DFT results

## aluminum antimonide (AlSb) (space group Cmcm)
DFT-PBE results
remark: doubtful: it includes the strain energy of another functional's geometry
relative energy vs. the sphalerite-type polymorph: 227.8 meV atom⁻¹

## wurtzite zinc oxide
SevenNet-l3i5 (machine-learned potential) results
relative energy vs. the sphalerite-type polymorph: -5.66 meV atom⁻¹

## wurtzite gallium phosphide (space group P6_3mc)
DFT-r2SCAN results
remark: doubtful: it includes the strain energy of another functional's geometry
relative energy vs. the sphalerite-type polymorph: 9.47 meV atom⁻¹